First-principles data

At the r2SCAN meta-GGA level, Na2LiUSe4 in Fmmm, No. 69 shows an E_form of -1.42 eV/atom. According to r2SCAN meta-GGA, Li2AuGe in F-43m (remark: metallic, and in good metals electrons carry most of the heat) has a Wiedemann–Franz estimate of κe at room temperature of 56 W/m·K, a ratio of bulk to shear moduli (K/G) of 2.07, a longitudinal sound velocity of 3.84 km/s, a transverse elastic wave velocity vt of 2.08 km/s, a vm of 2.33 km/s, a Debye temperature (ΘD) of 282 K and a minimum lattice thermal conductivity of 0.74 W/m·K. According to r2SCAN meta-GGA, ScRhGa in Pnma, No. 62 has an average net Bader charge per Sc atom of 1.60 e, an average net Bader charge per Rh atom of -1.42 e and an average net Bader charge per Ga atom of -0.18 e. According to r²SCAN+U shifted to the HSE06 gap, Zn2V3O8 in P-1, No. 2 has a calculated absorption onset relative to the band gap of 0.11 eV, a photon energy at which the direct absorption coefficient reaches 10 μm⁻¹ of 4.25 eV, an α_direct at λ = 589 nm of 0.00 per μm and an ideal solar cell efficiency η (thickness L = 0.5 μm, direct absorption) of 8.2 %. According to r2SCAN meta-GGA, SnTaSe2 in P63/mmc, No. 194 has an E_form of -0.68 eV/atom. At the r2SCAN meta-GGA level, DyAgSb2 in P4/nmm, No. 129 shows a n(Dy 5d) per atom summed over filled states of 2.2, a mean energy of the filled dysprosium 5d states measured from the Fermi level of -2.63 eV, a n(Ag 4d) per atom summed over filled states of 9.8, a mean energy of the filled silver 4d states measured from the Fermi level of -4.86 eV, a n(Sb 5s) per atom summed over filled states of 1.6 and a mean energy of the filled antimony 5s states measured from the Fermi level of -9.40 eV. At the r²SCAN+U level, MgCo2F6 in R3, No. 146 shows a n(Co 3d) per atom summed over filled states of 7.1, a band center ε_3d − E_VBM of occupied Co states of -2.24 eV, a n(F 2p) per atom summed over filled states of 5.8 and a band center ε_2p − E_VBM of occupied F states of -3.95 eV. At the r2SCAN meta-GGA level, Y2CuGa in Fm-3m shows an imaginary part of the dielectric constant due to interband transitions at 3 eV of 13 and an imaginary part of the dielectric constant due to interband transitions at 5 eV of 7.3. According to r²SCAN+rVV10, cubic caesium silver bismuth chloride has a shear modulus of 11.8 GPa, a Young's modulus (Y) of 31.5 GPa, a ν of 0.33, a ρ_calc of 4.29 g/cm3, an inverse volume compressibility of 31.6 GPa and an A^U of 0.44. At the r2SCAN meta-GGA level, K2UMoO6(IO3)2 in P21/c, No. 14 shows a hull distance of 0.0 meV/atom, a crystal binding energy relative to isolated atoms of 4.51 eV/atom, a ρ_calc of 4.54 g/cm3 and a ΔEf with SOC of -1.761 eV/atom. According to r2SCAN meta-GGA, SrRhZn2 in Cmcm, No. 63 has a DOS(EF) of 0.47 per eV per atom. At the r2SCAN meta-GGA level, ScZrZn in I4mm shows an imaginary part of the dielectric constant due to interband transitions at 3 eV of 12 and an imaginary part of the dielectric constant due to interband transitions at 5 eV of 5.9. According to r²SCAN+rVV10, K4Sn3Se8 in Ccce, No. 68 has a valence-band separation Ev1 − Ev2 of 0.00 eV. At the r2SCAN meta-GGA level, Ca5GaGe2 in I4/mcm, No. 140 shows a log-log slope of magnetic moment versus volume of 0.44 and an inverse volume compressibility of 37.1 GPa. According to r2SCAN meta-GGA, AgCO3 in C2/c, No. 15 has a total magnetic moment per atom of 0.00 μ_B/atom. According to r2SCAN meta-GGA, Sc8C3NS4 in R-3m, No. 166 has an average net Bader charge per Sc atom of 1.77 e, an average net Bader charge per C atom of -2.18 e, an average net Bader charge per N atom of -1.93 e and an average net Bader charge per S atom of -1.42 e.